Computed values

Formula & Symmetry & System & Theory & Remark & Result \\
\hline
amorphous In-Ga-Zn oxide (In:Ga:Zn = 3:2:1) & - & O atom (neighbours Ga at 1.83 Å (which has 4 O), Zn at 2.00 Å (5 O), In at 2.38 Å (6 O), In at 2.38 Å (5 O); 2.33 Å from the defect) at an O vacancy (charge +2; the missing O was bonded to 1 In, 1 Ga and 2 Zn; nearest metals Ga at 2.3 Å, Zn at 2.3 Å, Zn at 2.5 Å, In at 2.6 Å and Zn at 3.1 Å), 1 eV broadening, energy scale calibrated to ZnO's measured peak & r2SCAN with half a core hole & not checked against measurements; a learned potential made the glass & peak cross-section of the O K-edge absorption (1st of 4 peaks) 1.23 Mb; peak cross-section of the O K-edge absorption (2nd of 4 peaks) 1.06 Mb; peak cross-section of the O K-edge absorption (3rd of 4 peaks) 0.83 Mb; peak cross-section of the O K-edge absorption (4th of 4 peaks) 0.51 Mb \\
InAl3P4 & P-43m & interstitial W, an ordered alloy, in the growth that favours it most, with chemical potentials relative to the elements of -0.09 eV for W & r2SCAN with HSE06 band edges & a lower state may be missing; not checked against measurements & formation energy with Fermi level at valence band top (charge +2) 2.47 eV; formation energy with Fermi level at valence band top (charge +1) 3.25 eV; formation energy with Fermi level at valence band top (charge 0) 4.57 eV; formation energy with Fermi level at valence band top (charge -2) 10.34 eV; formation energy with Fermi level in mid gap 4.45 eV \\
the aqueous half-reaction [TiF(OH)(H2O)4]²⁺ + e⁻ ⇌ [TiF(OH)(H2O)4]⁺ & - & - & r2SCAN-D4/SMD//B3LYP-D4 with no outer waters and a literature proton hydration energy & the same calculation in ωB97M-V/SMD missed its lab check; the method's mean absolute error on like measurements is 0.26 V & standard reduction potential vs SHE -0.06 V \\
the reaction Si3H8* → SiH3SiHSiH3* + H* on Ru/Si-terminated CsCl-type RuSi(110) precovered with 2.1 tmm per nm² & - & 0.97 nm² cell, tmm: trimethylenemethane & RPBE//rev-vdW-DF2 & the barrier may be far too high, as the path may not begin at the reactant's lowest pose & energy of the transition state relative to the gas-phase reactant -0.62 eV \\
Si on C's site near the interface of nitrided SiO2 on the polar faces of 4H-SiC & - & 0.7 Å into the 4H-SiC from interface 1, the Si face, (0001), of 4H-SiC against nitrided SiO2, at a site bonded to 4 Si, Fermi level at the VBM of 4H-SiC, against Si and graphite & r²SCAN & one site in one model; includes a wider rearrangement of the stack; its rebonding leaves an atom further out short of a bond; not checked against measurements & formation energy (charge +3) 3.54 eV \\
non-crystalline In-Zn oxide of metal composition In:Zn = 1:1 & - & Zn atom (bonded to 5 O at 1.96 to 2.20 Å), quenched sample no. 5, free of defects & LAK on r2SCAN geometries & such values missed their lab check; a learned potential made the glass & quadrupole coupling C_Q of ⁶⁷Zn -15.7 MHz \\
α-Al2O3 & R-3c & Si on Al's site next to Zn on Al's site, charge +1, spin 1/2, about C1 symmetry, nucleus: O with 3 Al at 1.84 to 1.95 Å and 1 Zn at 1.92 Å, 2.7 Å from the atom with the most spin & HSE & - & net p spin on the atom (in its PAW sphere) 0.142 electrons \\
[Ge(C6H4NO2)(OH)5]2- in aqueous media & - & octahedral, singlet, ligand bound by 1 carboxyl O; ligand, in any protonation state: picolinate & ωB97M-V/SMD//B3LYP-D4 with 12 explicit outer waters & - & total intrinsic atomic orbital charge on the outer waters -0.74 e \\
gas-phase reaction GeCl3OH + H2O → GeCl2(OH)2 + HCl & - & - & transition-state theory with Eckart tunneling on r2SCAN-D4//ωB97X-D3(BJ) & the same calculation in ωB97M-V missed its lab check on rates & log10 of the rate constant in cm³ molecule⁻¹ s⁻¹ (100 °C, high-pressure limit) -22.5; log10 of the rate constant in cm³ molecule⁻¹ s⁻¹ (200 °C, high-pressure limit) -20.8; log10 of the rate constant in cm³ molecule⁻¹ s⁻¹ (300 °C, high-pressure limit) -19.6; log10 of the rate constant in cm³ molecule⁻¹ s⁻¹ (400 °C, high-pressure limit) -18.8 \\
ScAl7N8 & Cm & B on N's site, an ordered alloy, on the 2a site with 4 Al neighbours at a mean 1.94 Å & HSE & a further charge may be stable & highest stable charge 6 e \\
(001)-oriented polar orthorhombic HfO2 (space group Pca2_1) between short-circuited (110)-oriented tungsten electrodes & - & 8 cation planes thick, bcc W strained to fit the film, abrupt single-domain model, polarization counted from cubic fluorite, with 1/2 N added for each outermost cation at its top interface, polarized away from the top interface & LDA on r2SCAN+rVV10 geometries & not checked against measurements & out-of-plane electric field in the film (negative if it opposes the polarization) 2.1 MV/cm \\
bare W(110) slab & - & surface W atom (bonded to 10 W, and to N of the adsorbate; 0.1 Å above the adsorbate-free surface's top heavy atom; one of 4 alike) beside the adsorbed product of the step N2H4 → NH2* + NH2* (N2H4 dissociates at its N-N bond), coverage = 0.88/nm2 & r2SCAN+rVV10 & the product may have lower forms & shortest bond length W-W 2.67 Å; longest bond length W-W 3.24 Å; bond length W-N (to the adsorbate) 2.17 Å \\
gaseous GaH(OtBu) & - & name: (tert-butoxo)hydridogallium & binary-encounter-Bethe (BEB) theory on G0W0 levels//ωB97X-D3(BJ) & this method missed its lab check & peak total electron-impact ionization cross section 17.1 Å² \\
Cu in place of an interfacial Al atom in the RuAl(110)/Ti(0001) coincidence cell & - & solute coverage 1 atom per 1.26 nm², 10:18 coincidence cell, 5.3° rotation, Ti strained -2.2% and -4.2% & r²SCAN & not checked against measurements; an idealized interface, with no sites tried inside the Ti; a lower structure may exist; a lower, rearranged form isn't counted & segregation energy from a substitutional site in bulk RuAl (negative if bound) (most stable site) -0.60 eV \\
elemental ruthenium (Ru) & P63/mmc & pair of substitutional aluminum (replacing ruthenium) and interstitial boron atoms, 96-site supercell, pair separation 3.31 Å, 3 common host neighbors, B coordinated by 6 Ru & r²SCAN & not checked against measurements; the interaction reaches far, so further shells and periodic images may matter & binding energy (positive if they attract) 0.137 eV \\
amorphous In-Ga-Zn oxide (In:Ga:Zn = 2:1:3) & - & Zn atom (bonded to 4 O; 2.70 Å from the defect) at an O vacancy with one H 3.6 Å away (charge -1; as H on metal; the missing O was bonded to 1 In, 2 Ga and 1 Zn; the metals nearest to the vacant site are Ga at 1.3 Å, In at 1.7 Å, Zn at 2.7 Å, Ga at 3.1 Å and Zn at 3.3 Å) & LAK on r2SCAN geometries & such values missed their lab check; a learned potential made the glass; metals trap two of the electrons, and in HSE06 such forms are almost never as stable as charge +1 & quadrupole coupling C_Q of ⁶⁷Zn 30.2 MHz \\
4H-carborundum & - & complex of a Sc substitutional on Si and a vacant C site, 4H polytype, charge -2, spin 1/2, on the hexagonal site of C and the quasi-cubic site of Si, about Cs symmetry, nucleus: Si with 3 C at 1.90 to 1.95 Å, 2.73 Å from the atom with the most spin, mean of 2 alike & HSE & the isotropic part lacks core polarization & isotropic ²⁹Si hyperfine coupling a -273 MHz; axial ²⁹Si hyperfine coupling b (A∥ = a + 2b) -25.9 MHz \\
beta-gallium sesquioxide & - & complex of a Be substitutional on Ga and a vacant Ga site, charge -1, spin 1/2, on the Ga site with 4 O at a mean 1.84 Å and the Ga site with 6 O at a mean 2.00 Å, about C1 symmetry, nucleus: Ga with 4 O at 1.80 to 1.97 Å, 2.78 Å from the atom with the most spin & r2SCAN on HSE06 geometries & this charge is never the stable one; the ground state is unsure; the isotropic part lacks core polarization; in a test radical the isotropic part was over 25% off the all-electron value & isotropic ⁶⁹Ga hyperfine coupling a -55.5 MHz; axial ⁶⁹Ga hyperfine coupling b (A∥ = a + 2b) 1.87 MHz \\
loss of H⁺ from the neutral complex [Ge(C3H2O4)2(H2O)2] to give [Ge(C3H2O4)2(OH)(H2O)]⁻ in water & - & ligand, in any protonation state: malonate & r2SCAN-D4/SMD//B3LYP-D4 with 12 explicit outer waters & the same calculation in ωB97M-V/SMD missed its lab check; the method's mean absolute error on like measurements is 2.6 log units & pKa at 25 °C -0.6 \\
amorphous InGaZnO_x (In/Ga/Zn molar ratio 1/3/2) & - & Zn atom (bonded to 4 O; 3.52 Å from the defect) at interstitial H (charge +1; as a hydroxyl; nearest metals Zn at 2.5 Å, Zn at 2.5 Å, In at 2.6 Å, In at 2.7 Å and In at 2.8 Å) & HSE06 on r2SCAN geometries & such values missed their lab check; a learned potential made the glass & quadrupole coupling C_Q of ⁶⁷Zn 35.0 MHz \\
Al4 As1 Sb3 & P-43m & Ge substitutional on Sb, alloy with an ordered atomic arrangement & r2SCAN+rVV10 with HSE06 band edges & spin-orbit coupling matters here, and is left out; may be too deep; only probably shallow; this method missed its lab check & transition level above valence band (0/-1) 0.11 eV; transition level below conduction band (0/-1) 1.31 eV \\
Mo-site Ge in amorphous Mo2C & - & arithmetic mean over sites & r²SCAN & not checked against measurements; a learned potential made the glass; only 1 site gave a value; sites were chosen for an easy hop of the host's atom & barrier to hop into a neighbouring Mo vacancy 1.35 eV; activation energy of the vacancy hop relative to Mo's own (barrier difference less binding) 0.40 eV \\
amorphous InGaZnO_x (In/Ga/Zn molar ratio 2/3/1) & - & O atom (bonded to 1 In, 1 Ga and 2 Zn at 1.91 to 2.19 Å), quenched sample no. 6, free of defects & r2SCAN with semicore states & such values missed their lab check; a learned potential made the glass & quadrupole coupling C_Q of ¹⁷O 2.21 MHz \\
reaction Mo((CH3)3CN)(N(CH3)2)* → Mo(N(CH3)2)* + (CH3)3CN* on Mo/Si-terminated tetragonal MoSi2(110) & - & - & harmonic transition-state theory on rev-vdW-DF2 & this method missed its lab check on barriers; no saddle, and the path may rise further & log10 of the forward rate constant in s⁻¹ (200 °C) 2.8; log10 of the forward rate constant in s⁻¹ (300 °C) 4.5; log10 of the forward rate constant in s⁻¹ (400 °C) 5.7; log10 of the backward rate constant in s⁻¹ (300 °C, per site at unit coverages) 6.9 \\
the transition state of the gas-phase protolysis MgCp2 + HCOOH → Mg(HCOO)Cp + CpH & - & singlet path & ωB97X-D3(BJ) & - & magnitude of the imaginary frequency 1207 cm-1; total Hirshfeld charge on the first reactant's atoms 0.11 e \\
indium gallium zinc oxide (InGaZnO4) & P2/m & Ir substitutional on Ga, Ga and Zn ordered in rows, charge 0, spin 1, about Cs symmetry, nucleus: Zn with 4 O at 1.96 to 2.00 Å, 3.44 Å from the atom with the most spin, mean of 2 alike & HSE & the isotropic part lacks core polarization & isotropic ⁶⁷Zn hyperfine coupling a 3.27 MHz; axial ⁶⁷Zn hyperfine coupling b (A∥ = a + 2b) 0.47 MHz \\
hafnium zirconate (HfZrO4) & Pc & complex of a F substitutional on O and a La substitutional on Hf, polar orthorhombic phase, Hf and Zr in alternate (001) planes, charge -2, on the O site with 2 Zr at 2.04 to 2.16 Å and 1 Hf at 2.13 Å, atom: F with 2 Zr at 2.17 Å, 1 La at 2.47 Å and 5 O at 2.57 to 2.77 Å, part of the defect & HSE06 ΔSCF on r2SCAN geometries & such values missed their lab check, which had only other elements & core-level F 1s binding-energy shift (relative to F on O's site at charge +1) -0.73 eV \\
Dy2O3 & Ia-3 & C on O's site & DD-RSH-CAM & a further charge may be stable & highest stable charge 6 e \\
non-crystalline In-Zn oxide of metal composition In:Zn = 5:1 & - & O atom (bonded to 4 In; 3.38 Å from the defect) (the higher in shift of 2 such) at interstitial H (charge +1; as a hydroxyl; nearest metals Zn at 2.4 Å, In at 2.6 Å, In at 2.7 Å, In at 3.0 Å and In at 3.1 Å) & r²SCAN & not checked against measurements; a learned potential made the glass; without the cell's charged background, about 0.2 eV higher per unit of positive charge; with the core hole its sign may differ & initial-state O 1s binding-energy shift (relative to its element's mean in the defect-free film) 0.52 eV; initial-state O 1s binding-energy shift (relative to the same atom without the defect) 0.43 eV \\
clean β2(2×4) reconstruction of InAs(001) & - & neutral Al atom on In's site, 2.96 nm² slab cell & HSE06-D3(BJ)//r2SCAN+rVV10 & r2SCAN+rVV10 missed its lab check & segregation energy from the sixth atomic layer to the second atomic layer (a fourfold site) (negative if favourable) 0.21 eV; segregation energy from the sixth atomic layer to the second atomic layer (a threefold site) (negative if favourable) 0.42 eV; segregation energy from the sixth atomic layer to the fourth atomic layer (negative if favourable) -0.03 eV \\
a-HfO2 (6.7 OH/nm²) & - & N atom (in C7H11HfN; bonded to 2 C and Hf, and to Hf of the surface) of the adsorbed product of the step O-H* + O-Hf(C5H5)(NMe2)2* → (O)2Hf(C5H5)(NMe2)* + HNMe2 (earlier: HfCp(NMe2)3 binds at O-H and loses NMe2 as HNMe2), coverage = 0.84/nm2 & PBEsol ΔSCF on r2SCAN+rVV10 geometries & not checked against measurements; one small patch, and a learned potential made the glass; the product may have lower forms & core-level N 1s binding-energy shift (relative to N bonded to 2 C and Hf in gaseous HfCp(NMe2)3, a mean over 3 such atoms) -0.47 eV \\
gas-phase dissociative electron attachment e⁻ + GaCl3(OMe2) → GaCl2(OMe2) + Cl⁻ & - & - & CCSD(T)//ωB97X-D3(BJ) & not checked against measurements & thermochemical threshold energy at 0 K 0.97 eV \\